First-principles data

compound, symmetry, experimental value, theory, remark, ΔE_f [eV per atom]
VAlO4, I41/a, -, MS2, doubtful: it includes the strain energy of another functional's geometry, -2.56
MgSO, R3, -, MACE-MPA-0 (machine-learned potential), -, -1.50
VKOTe, Pmm2, -, PBEsol, -, -1.11
ordered In0.6Ga0.4P0.2Sb0.8, R3m, -, MACE-MPA-0 (machine-learned potential), -, -0.14
SnInAu2Ni, P3m1, -, PET-OMat-S (machine-learned potential), -, -0.03
Bi2Mg2Ca, P-3m1, -, PBE, doubtful: it includes the strain energy of another functional's geometry, -0.55
CuCoZr2, Pm, -, PET-OMat-S (machine-learned potential), -, -0.25
Pb2ZrTiO6, P4/mmm, -, SevenNet-0+D3(BJ) (machine-learned potential), -, -2.41
CaCdGe, P-62m, -, PET-OMat-S (machine-learned potential), -, -0.49
Ge3Si, P3m1, -, LDA, -, 0.02
Al3As2PO12, C2, -, PBE, -, -2.21
MgAu3, Pm-3m, -, PBEsol, -, -0.40
HfZrS4, Pmmn, -, PBE, -, -1.32
VLaO3, Pm-3m, -, PBEsol, not the ground state, -3.02
Cd5S4Se, I4/mmm, -, SevenNet-0 (machine-learned potential), -, -0.50
rock-salt NbC, Fm-3m, "formation enthalpy = -138.9 kJ/mol, or -0.7198 eV/atom (298 K)", PET-OMat-S (machine-learned potential), -, -0.52
YSc2AlN4, I-4m2, -, PBEsol, -, -1.65
Mn3CoTe4, P-3m1, -, PBEsol, not the ground state, -0.04
La2LuAlO6, R3, -, r²SCAN, doubtful: it includes the strain energy of another functional's geometry, -3.46
WRu2N3, P-6m2, -, PET-OMat-S (machine-learned potential), -, 0.33
Al8C3Ge3, C2/m, -, PBEsol, -, 0.16
MgCuPCl, P4/mmm, -, PET-OMat-S (machine-learned potential), -, -0.43
ZrMoN2, P-6m2, -, MS2, doubtful: it includes the strain energy of another functional's geometry, -0.94
Zn2MgSe3, Imm2, -, PBE, doubtful: it includes the strain energy of another functional's geometry, -0.88